## tetragonal Cs$_3$Rb(O$_2$)$_4$ (I-42m)
HSE results
calculated bandgap energy: 2.57 eV